Simulation summary

Calculations on an In atom (neighbours O at 2.10, 2.11, 2.14, 2.21 and 2.38 Å; nearest metal Zn at 2.75 Å; 5.88 Å from the defect) at an O vacancy holding one H (charge 0; as H on metal; the missing O was bonded to 2 In and 1 Ga; nearest metals Ga at 1.6 Å, In at 2.3 Å, In at 3.2 Å, Ga at 3.3 Å and In at 3.6 Å) in amorphous InGaZnO4 of low density (4.75 g/cm³) with r2SCAN (remark: a learned potential made the glass; this form is never the stable one in HSE06) yield a site-projected s spin magnetisation (PAW sphere) of 0.004 electrons, an atomic p spin population (PAW sphere) of 0.003 electrons and a local d spin magnetization in the PAW sphere of 0.001 electrons.
Calculations on the reaction Ni(EtCp)* → Ni(cyclo[C(CHCH3)CHCHCHCH])* + H* on Ni-terminated δ-Ni2Si(100) (axes b < a < c) with harmonic transition-state theory on rev-vdW-DF2 (remark: this method missed its lab check on barriers; the barrier may be too low, as DFT didn't follow the whole path) yield a log10 k_fwd (s⁻¹) at 200 °C of 11.2, a log10 k_fwd (s⁻¹) at 300 °C of 11.5, a log10 k_fwd (s⁻¹) at 400 °C of 11.7 and a 300 °C reverse rate constant per site at unit coverages, log10(k/s⁻¹) of 8.7.
Calculations on the reaction RuO2(OH)(μ-O)* + H2 → RuHO2(μ-O)* + H2O on methylated amorphous SiO2 (a model of SiOCH), with 2.8 Si-CH3 and 1.4 OH per nm², carrying the product of C-H* + RuO4 → C-(RuO4·H)* (1.45 nm² cell) with r2SCAN+rVV10 (remark: not checked against measurements; one patch of a glass that a learned potential made; the slab may have a lower form) yield an activation barrier relative to the adsorbed state of 1.38 eV, a transition-state energy relative to the separated reactants of 1.30 eV and a ΔE_rxn (separated reactants → separated products) of 0.03 eV.
With ωB97M-V//ωB97X-D3(BJ), we obtain for the gas-phase dissociation TiF(NMe2)⁺ → Ti(NMe2) + F⁺ (remark: not checked against measurements; a ground state's spin is unsure) a ΔE of dissociation at 0 K of 17.44 eV.